Formula, Space group, System, Method, Heat of solution of boron on the nitrogen sublattice [eV], ΔH_sol(B on N site) at saturation [eV], Change in supercell volume on replacing one nitrogen atom with boron [Å^3]
Ti₇TaN₈, Fm3̄m, dilute B impurity, r²SCAN, -0.10, 1.28, 3.1
HfTi₄N₆, Cmcm, dilute B impurity, r²SCAN, 3.08, 5.84, 3.4